Ba2AgAuO4 (C2/m), +1.12% shear strain between [100] and [001] by PET-OMAD-S (machine-learned potential) → ΔE vs. the undeformed cell 0.228 meV per atom, stress in shear 0.376 GPa
hexagonal diamond Si (P63/mmc), +1% uniaxial strain along [0001], other dimensions held by DFT (r2SCAN) → ΔE vs. the undeformed cell 1.405 meV per atom, σ_uniaxial (tensile > 0) 2.227 GPa
AlBN2 (P-4m2), -3% uniaxial strain parallel to [100] by PET-OMat-S (machine-learned potential) → ΔE vs. the undeformed cell 13.16 meV per atom, σ_uniaxial (tensile > 0) -17.34 GPa
TlTeH (P-1), +1.6% biaxial strain in the (100) plane by DFT (LDA) → ΔE vs. the undeformed cell 1.235 meV per atom, ⟨σ∥⟩ (tension positive) 0.302 GPa
gallium aluminum arsenide (GaAl2As3) (P3m1), under biaxial strain of +1.6% in the (11-20) plane by GFN1-xTB (tight binding) → ΔE vs. the undeformed cell 4.151 meV per atom, ⟨σ∥⟩ (tension positive) 1.827 GPa
ZnSiSb2 (I-42d), +1% biaxial strain parallel to (100), zero out-of-plane strain by DFT-PBEsol → ΔE vs. the undeformed cell 2.110 meV per atom, ⟨σ∥⟩ (tension positive) 1.222 GPa
scheelite-type MoCaO4 (I41/a), +1% biaxial strain parallel to (110), zero out-of-plane strain by DFT (r2SCAN) → ΔE vs. the undeformed cell 1.512 meV per atom, ⟨σ∥⟩ (tension positive) 1.821 GPa
MgCN2 (R-3m), +2% uniaxial strain along [0001] by DFT-PBEsol → ΔE vs. the undeformed cell 4.631 meV per atom, σ_uniaxial (tensile > 0) 7.005 GPa
2H-SiC (P63mc), +3% shear strain between [1-100] and [0001] by EDIP (force field) → ΔE vs. the undeformed cell 4.124 meV per atom, stress in shear 4.219 GPa
MgBaAsBr (P4/nmm), under biaxial strain of -1% in the (110) plane by DFT (r2SCAN) → ΔE vs. the undeformed cell 1.387 meV per atom, ⟨σ∥⟩ (tension positive) -0.764 GPa
BaSiN2 (I-42d), under biaxial strain of +2.4% in the (110) plane by DFT-PBEsol → ΔE vs. the undeformed cell 6.895 meV per atom, ⟨σ∥⟩ (tension positive) 3.172 GPa
Si3GeSn2 (P3m1), -2.25% biaxial strain parallel to (0001), zero out-of-plane strain by DFT (r2SCAN) → ΔE vs. the undeformed cell 14.73 meV per atom, ⟨σ∥⟩ (tension positive) -4.290 GPa
cadmium tin oxide (CdSn3O4) (Amm2), +2% biaxial strain parallel to (001), zero out-of-plane strain by vdW-DF2 → ΔE vs. the undeformed cell 5.947 meV per atom, ⟨σ∥⟩ (tension positive) 2.184 GPa
NiCuGe3O8 (Cm), -2.25% biaxial strain parallel to (100), zero out-of-plane strain by hybrid DFT (HSE06) (remark: doubtful: two programs disagree under PBEsol) → ΔE vs. the undeformed cell 17.16 meV per atom
indium aluminum antimonide (InAl4Sb5) (Imm2), under biaxial strain of +3% in the (001) plane by DFT (r2SCAN) → ΔE vs. the undeformed cell 13.33 meV per atom, ⟨σ∥⟩ (tension positive) 2.258 GPa
t-ZrO2, -2% uniaxial strain parallel to [001] by MS-B86bl → ΔE vs. the undeformed cell 4.019 meV per atom, σ_uniaxial (tensile > 0) -5.225 GPa
wurtzite BP (P63mc), +1.5% biaxial strain in the (11-20) plane by PET-OMAD-S (machine-learned potential) → ΔE vs. the undeformed cell 6.521 meV per atom, ⟨σ∥⟩ (tension positive) 5.856 GPa
delafossite AgAlO2 (R-3m), +1.5% biaxial strain in the (10-10) plane by DFT-PBEsol → ΔE vs. the undeformed cell 5.993 meV per atom, ⟨σ∥⟩ (tension positive) 5.969 GPa
InCuGeS4 (I-4), under biaxial strain of +3% in the (100) plane by DFT-PBEsol → ΔE vs. the undeformed cell 7.457 meV per atom, ⟨σ∥⟩ (tension positive) 1.771 GPa
In2Al3N5 (R3m), -1% biaxial strain in the (0001) plane by SevenNet-0+D3(BJ) (machine-learned potential) → ΔE vs. the undeformed cell 2.882 meV per atom, ⟨σ∥⟩ (tension positive) -3.730 GPa
Zn4S3Te (R3m), -1.5% uniaxial strain parallel to [0001] by PET-OMAD-S (machine-learned potential) → ΔE vs. the undeformed cell 1.545 meV per atom, σ_uniaxial (tensile > 0) -1.590 GPa
manganese rhenium gallium silicide (MnRe3Ga4Si4) (I4mm), +3% uniaxial strain parallel to [110] by DFT (r2SCAN) → ΔE vs. the undeformed cell 11.60 meV per atom, σ_uniaxial (tensile > 0) 9.195 GPa
CdGa4P4Se (R3m), +5.4% shear strain between [1-100] and [11-20] by DFT (r2SCAN) → ΔE vs. the undeformed cell 9.897 meV per atom, stress in shear 2.711 GPa
zinc tungsten oxide (ZnWO4) (P2/c), +2% uniaxial strain parallel to [010] by DFT (r2SCAN) → ΔE vs. the undeformed cell 1.880 meV per atom, σ_uniaxial (tensile > 0) 2.677 GPa
AlGa3N3P (R3m), under biaxial strain of -1% in the (0001) plane by MACE-MPA-0 (machine-learned potential) → ΔE vs. the undeformed cell 2.038 meV per atom, ⟨σ∥⟩ (tension positive) -2.442 GPa
chalcopyrite MgSiAs2 (I-42d), under biaxial strain of -3% in the (110) plane by DFT-PBEsol → ΔE vs. the undeformed cell 11.76 meV per atom, ⟨σ∥⟩ (tension positive) -2.545 GPa
Al3GaN2P2 (P3m1), +4.5% biaxial strain parallel to (0001), zero out-of-plane strain by vdW-DF2 → ΔE vs. the undeformed cell 41.60 meV per atom, ⟨σ∥⟩ (tension positive) 8.213 GPa
GaAl4P2As3 (I-4m2), -1.5% uniaxial strain along [110] by DFT (r2SCAN) → ΔE vs. the undeformed cell 1.324 meV per atom, σ_uniaxial (tensile > 0) -1.271 GPa
Al3P2As (I-4m2), under biaxial strain of +1% in the (001) plane by GFN1-xTB (tight binding) → ΔE vs. the undeformed cell 1.250 meV per atom, ⟨σ∥⟩ (tension positive) 0.914 GPa
intermetallic LaPdCuZn (R3m), under biaxial strain of -1.2% in the (11-20) plane by PET-OMat-S (machine-learned potential) → ΔE vs. the undeformed cell 2.038 meV per atom, ⟨σ∥⟩ (tension positive) -1.383 GPa
In5As4Sb (I-4), [001]–[110] shear strain: +2.4% by DFT-PBEsol → ΔE vs. the undeformed cell 1.677 meV per atom, stress in shear 0.780 GPa
cesium sodium iridium chloride (Cs2NaIrCl6) (Fm-3m), +1.6% uniaxial strain parallel to [110] by DFT (r2SCAN) → ΔE vs. the undeformed cell 0.731 meV per atom, σ_uniaxial (tensile > 0) 0.525 GPa